Compound & Space group & Method & Remark & Result \\
\hline
monoclinic C$_{4}$H$_{4}$BrKN$_{2}$O$_{3}$ & P2$_{1}$/c, #14 & r2SCAN+rVV10 shifted to the HSE06 gap & - & direct optical absorption onset E$_{onset}$ at 1 μm⁻¹ 4.53 eV; calculated E$_{onset}$ − E$_{g}$ 0.04 eV; direct optical absorption onset E$_{onset}$ at 10 μm⁻¹ 5.05 eV; α$_{dir}$(589 nm) 0.00 per μm; photovoltaic efficiency limit of a 0.5 μm film from direct optical transitions 0.0 % \\
Sr2Mg4InGe3 & P-4m2 & DFT (r2SCAN) & - & Fermi-level DOS projected onto Sr 4d orbitals (per eV per Sr atom) 0.18; Fermi-level DOS projected onto In 5s orbitals (per eV per In atom) 0.10; Fermi-level DOS projected onto In 5p orbitals (per eV per In atom) 0.41; Fermi-level DOS projected onto Ge 4s orbitals (per eV per Ge atom) 0.021; Fermi-level DOS projected onto Ge 4p orbitals (per eV per Ge atom) 0.39 \\
hexagonal Pd$_{6}$AlSn$_{2}$ & P-62m, #189 & DFT (r2SCAN) & - & tin 5p occupation number per atom 2.6; Sn 5p-band center vs. E$_{F}$ (occupied states) -3.72 eV \\
monoclinic K$_{2}$Fe$_{2}$CrSe$_{4}$ & C2/m, #12 & DFT (r2SCAN) & - & volume per atom 23.5 A^3/atom \\
monoclinic Li$_{2}$CeMnCl$_{8}$ & P2/m, #10 & r2SCAN+U+rVV10 & - & magnitude of the Mn quadrupole coupling constant 49.1 MHz; position of the highest-frequency peak in the manganese NQR spectrum 14.6 MHz \\
rhombohedral La$_{3}$Mg$_{7}$Ag$_{2}$ & R-3m, #166 & DFT (r2SCAN) & - & unscreened intraband plasma energy 3.31 eV; lowest of the three principal unscreened plasma energies 3.18 eV; lowest bulk plasmon energy 9.77 eV; plasmonic quality factor −ε$_{1}$/ε$_{2}$ at 633 nm 0.72; solar absorptivity of the opaque material 32 %; visible transmittance T$_{vis}$ at a film thickness of 10 nm 30 % \\
tetragonal BaSrBi & P4/nmm, #129 & r2SCAN+rVV10 & - & Bader partial charge averaged over Ba sites 1.14 e; Bader partial charge averaged over Bi sites -2.01 e \\
monoclinic CsLiSnS$_{2}$ & C2/m, #12 & r2SCAN+rVV10 & - & Cs-site V$_{zz}$ 6.06 ×10²¹ V/m²; η of the EFG at Cs 0.46; magnitude of the Cs quadrupole coupling constant 0.503 MHz; position of the highest-frequency peak in the cesium NQR spectrum 0.105 MHz; Li-site V$_{zz}$ 0.046 ×10²¹ V/m²; η of the EFG at Li 0.55 \\
hexagonal Tb$_{2}$Ni$_{12}$As$_{7}$ & P-6, #174 & DFT (r2SCAN) & - & compression modulus 160 GPa \\
tetragonal Ti$_{2}$MnPt$_{9}$ & P4/mmm, #123 & DFT (r2SCAN) & - & minimum Ti–Pt interatomic distance 2.70 Å; shortest Pt–Pt bond length 2.75 Å; minimum Mn–Pt interatomic distance 2.77 Å \\
orthorhombic CsRb$_{2}$IrF$_{6}$ & Pmmn, #59 & DFT (r2SCAN) & - & minimum Ir–F interatomic distance 2.01 Å; minimum Rb–F interatomic distance 2.74 Å; minimum Cs–F interatomic distance 2.86 Å \\
monoclinic Rb$_{3}$Ac$_{2}$InO$_{6}$ & C2/m, #12 & DFT (r2SCAN) & - & heat of formation -2.35 eV per atom \\
tetragonal Ti$_{3}$ZnGa$_{2}$ & P4/mmm, #123 & DFT (r2SCAN) & - & calculated energy gap 0.00 eV \\
monoclinic Ca$_{3}$Al$_{2}$N$_{4}$ & P2$_{1}$/c, #14 & DFT (r2SCAN) & - & band gap pressure coefficient 57.0 meV/GPa; calculated band-gap deformation potential dE_g/d ln V -6.38 eV; calculated volume deformation potential of the minimum direct band gap -5.71 eV; bulk modulus under hydrostatic loading 112 GPa \\
monoclinic KTbP$_{2}$O$_{7}$·2H$_{2}$O & P2$_{1}$/c, #14 & DFT (r2SCAN) & - & m$_{e}$* 0.56 m_0 \\
orthorhombic YRhC$_{2}$ & Amm2, #38 & DFT (r2SCAN) & metallic, and in good metals electrons carry most of the heat & electronic thermal conductivity from the Wiedemann–Franz law at 300 K 15 W/(m K); K/G 2.14; longitudinal wave speed c$_{L}$ 6.26 km/s; v$_{t}$ 3.36 km/s; v$_{m}$ 3.75 km/s; T$_{Debye}$ 471 K; κ$_{ph}$,min 1.3 W/(m K) \\